Computed values

According to PBE, a neutral Ta monovacancy (site 2 of 2) in tetragonal ordered Ta0.75Nb0.25C (P4/mmm, #123) (pure-element reservoirs, 32-atom supercell) has an E_f of 4.27 eV. According to MACE-MPA-0 (machine-learned potential), a neutral Cu monovacancy in stannite CZGeS (pure-element reservoirs, 32-atom supercell) has an E_f of 0.56 eV.